binary-encounter-Bethe (BEB) theory on G0W0 levels//ωB97X-D3(BJ) predicts that gaseous TaO2Br (name: bromodioxotantalum) (remark: not checked against measurements) has a total electron-impact ionization cross section at 12 eV of 0.219 Å², a total electron-impact ionization cross section at 15 eV of 1.82 Å², a total electron-impact ionization cross section at 20 eV of 4.58 Å², a total electron-impact ionization cross section at 30 eV of 8.08 Å², a total electron-impact ionization cross section at 50 eV of 11.0 Å² and a total electron-impact ionization cross section at 70 eV of 11.7 Å².

HSE06 gives Cl migration by the interstitial mechanism in cubic Sc2O3 (Ia-3) (path: the lowest for long-range travel, charge +1) (remark: not checked against measurements) a migration barrier of 2.18 eV.

HSE06 on r2SCAN geometries predicts that substitutional Cd on the Si site at a perfect screw dislocation in Si (silicon) (Fd-3m, no. 227) (Burgers vector 1/2⟨110⟩, line along ⟨110⟩, core structure: glide set, reconstructed with a double period, one defect per 15.4 Å of line) (remark: not checked against measurements) has a most stable charge state (at the core, Fermi level at mid-gap) of 0.00 e, a most stable charge state (in the bulk, Fermi level at mid-gap) of -1 e, a transition level above the bulk valence band (0/-1, at the core) of 0.79 eV, a transition level above the bulk valence band (+1/0, in the bulk) of 0.20 eV, a transition level above the bulk valence band (0/-1, in the bulk) of 0.47 eV and a transition level above the bulk valence band (-1/-2, in the bulk) of 0.83 eV.

r²SCAN predicts that Ge incorporated on the Si sublattice neighboring N incorporated on the O sublattice in low quartz (silica) (lowest-energy configuration for each charge state) (remark: its two charges lie on unlike sites or axes; not checked against measurements) has a transition level above valence band (+1/0) of 0.36 eV, a pressure coefficient of the transition level's height above the valence band (+1/0) of 8 meV/GPa and a pressure coefficient of the transition level's depth below the conduction band (+1/0) of 85 meV/GPa.

HSE06 on r2SCAN geometries predicts that an O atom (bonded to 1 In and 2 Zn at 1.92 to 2.08 Å) in amorphous ternary oxide containing indium and zinc in a mole ratio of 1 to 2 (undefected host, quenched structure no. 4) (remark: such values missed their lab check; a learned potential made the glass) has a quadrupole coupling C_Q of ¹⁷O of 4.81 MHz.

ωB97M-V/SMD//B3LYP-D4 gives Zr–O bond cleavage in Zr(OH)3-OZr(OH)3 (a cluster model of ZrO2) by H3PO4 in aqueous solution (3 additional explicit H₂O, etchant at 1 mol L⁻¹, path starting with binding of the new group at the metal center) (remark: this method missed its lab check; includes the metal's uptake of water; the metal may hold too few waters; forms with a further bridge, which can be much lower, were left out) a Gibbs energy of the product complex relative to the separated reactants (25 °C) of -114.4 kJ/mol.

r2SCAN+rVV10 gives one Kr atom in amorphous phase of LaAlO3 (static geometry at the minimum-energy site of one simulation cell, centre 2.11 Å from the closest atom of the guest-free glass, closest contact Kr···O = 2.89 Å) (remark: a learned potential made the glass; bonds of the glass change; counted from a lower form of the glass) a harmonic wavenumber of the guest with the glass held still (highest mode) of 140 cm-1, a harmonic wavenumber of the guest with the glass held still (2nd highest mode) of 120 cm-1 and a harmonic wavenumber of the guest with the glass held still (3rd highest mode) of 90 cm-1.

r2SCAN+rVV10 gives GaN (wurtzite), Be content 12.5% and Ti content 12.5% of cation sites (zero external stress, single Ga36Be6Ti6N48 SQS cell, lowest-lying free (unconstrained) switching path found, 48-f.u. cell) a volume per cation site (at the transition state) of 22.41 Å³, a c/a ratio (at the transition state) of 1.631 and a computed band gap (at the transition state) of 1.9 eV.

r²SCAN predicts that Li on Ga's site next to Si on Ga's site in wurtzite GaN (P63mc) (charge -1) (remark: such values missed their lab check) has an initial-state N 1s binding-energy shift from the perfect crystal (one atom 1.1 Å from the defect's centre) of -1.06 eV, an initial-state N 1s binding-energy shift from the perfect crystal (one atom 2.0 Å from the defect's centre) of -0.05 eV, an initial-state N 1s binding-energy shift from the perfect crystal (mean over 2 atoms 2.6 Å from the defect's centre) of -1.49 eV, an initial-state N 1s binding-energy shift from the perfect crystal (mean over 2 atoms 3.0 Å from the defect's centre) of 0.08 eV and an initial-state N 1s binding-energy shift from the perfect crystal (one atom 3.4 Å from the defect's centre) of -1.46 eV.

LDA on r2SCAN+rVV10 geometries predicts that a shorted PbZr0.5Ti0.5O3-based FeCAP (P4mm phase, (001) orientation) with Rh(001) electrodes (16 cation planes thick, ending in (Zr,Ti)O2 below and PbO above, ordered alloy, fcc Rh strained to fit the film, single domain, at the top electrode) (remark: the same calculation in r2SCAN+rVV10 missed its lab check; the electrode is strained by up to 6.0%; an interface reacted; includes any change in the interface's bonding) has a change in the electron barrier on polarization switching (pointing away from the electrode minus toward it) of -0.01 eV.

DD-r2SCAN gives N on C's site next to a vacancy of C in 4H-SiC (P63mc) (on the hexagonal site of C and the quasi-cubic site of C, net spin 1 μB at charge +2 and 0 μB at charge +1) (remark: a lower electronic state was found; the pair isn't bound at some charges; such values missed their lab check) a relaxation energy (charge +2, from the geometry of charge +1) of 0.77 eV, a Huang Rhys factor (charge +2, from the geometry of charge +1) of 23, an effective phonon energy (charge +2, along the +2/+1 configuration coordinate) of 30 meV, a relaxation energy (charge +1, from the geometry of charge +2) of 0.79 eV, a Huang Rhys factor (charge +1, from the geometry of charge +2) of 19 and an effective phonon energy (charge +1, along the +2/+1 configuration coordinate) of 38 meV.

r²SCAN gives Sn incorporated on the Ta sublattice in TaB2 (tantalum diboride) (P6/mmm, no. 191) a Bader charge of Sn of 1.24 e, a magnetic moment of Sn of 0 μB, a relaxation volume of 6.8 Å³, a shortest Sn-B distance of 2.47 Å and a shortest Sn-Ta distance of 3.11 Å.